Computed values

DFT (r2SCAN) gives VFeNi6 (space group P4/mmm) a log moment slope with log volume of 0.69 and a hydrostatic bulk modulus of 225 GPa. r2SCAN+rVV10 gives Pb6HgCl12 (space group R-3) a mean Bader basin volume (Pb) of 24.7 Å³, a mean Bader basin volume (Hg) of 43.2 Å³ and a mean Bader basin volume (Cl) of 31.9 Å³. r2SCAN+U predicts that MgCo2Mn2O8 (space group Imm2) has an electron effective mass of 2.10 m_e. DFT (r2SCAN) gives Rb8Au5Br (space group I-4) a mean Bader charge (Rb) of 0.74 e, a mean Bader charge (Au) of -1.01 e and a mean Bader charge (Br) of -0.87 e. r2SCAN+U+rVV10 gives Cs3MnCl5 (space group I4/mcm) an electron effective mass of 26.00 m_e. hybrid DFT (HSE06) gives C28H28Cl6Fe2N4O2S2 (space group P-1) a theoretical band gap of 3.8 eV. hybrid DFT (HSE06) predicts that CsThS3 (space group C2/m) has a theoretical least direct gap of 2.74 eV, a theoretical band gap with spin-orbit coupling of 2.68 eV and a theoretical least direct gap with spin-orbit coupling of 2.74 eV. DFT (r2SCAN) predicts that Y3Ru2Sn3 (space group C2/m) has an interband ε2 (3 eV) of 15 and an interband ε2 (5 eV) of 7.5.